At the DFT (r2SCAN) level, Mn4Co8Ge3Si in No. 166 shows a states at the Fermi level per eV per atom of its element (Mn 3d) of 0.34, a states at the Fermi level per eV per atom of its element (Co 3d) of 0.29, a states at the Fermi level per eV per atom of its element (Ge 4s) of 0.022, a states at the Fermi level per eV per atom of its element (Ge 4p) of 0.16 and a states at the Fermi level per eV per atom of its element (Si 3p) of 0.16. At the DFT (r2SCAN) level, Nb5CrRu4 in No. 123 shows a states at the Fermi level per eV per atom of its element (Nb 4d) of 0.52, a states at the Fermi level per eV per atom of its element (Cr 3d) of 0.32 and a states at the Fermi level per eV per atom of its element (Ru 4d) of 0.45. According to DFT (r2SCAN), CaNiPtGe2 in No. 119 has a states at the Fermi level per eV per atom of its element (Ca 3d) of 0.35, a states at the Fermi level per eV per atom of its element (Ni 3d) of 0.90, a states at the Fermi level per eV per atom of its element (Pt 5d) of 0.47, a states at the Fermi level per eV per atom of its element (Ge 4s) of 0.046 and a states at the Fermi level per eV per atom of its element (Ge 4p) of 0.42. At the DFT (r2SCAN) level, A15 V3Pt in Pm-3n shows a states at the Fermi level per eV per atom of its element (V 3d) of 1.11 and a states at the Fermi level per eV per atom of its element (Pt 5d) of 0.42.